[DFT (r2SCAN)] low-density a-InGaZnO4 model with ρ = 5.24 g·cm⁻³, O atom (bonded to 2 Ga and 1 Zn; to 2 Ga and 2 Zn without the defect; 2.70 Å from the defect) at an O vacancy holding two H (charge 0; as two H on metals; the missing O was bonded to 2 Ga and 1 Zn; nearest metals Ga at 1.7 Å, Ga at 1.9 Å, Zn at 3.4 Å, In at 3.9 Å and Ga at 4.1 Å) (remark: such values missed their lab check; a learned potential made the glass): quadrupole coupling C_Q of ¹⁷O = -4.45 MHz, field-gradient asymmetry η = 0.67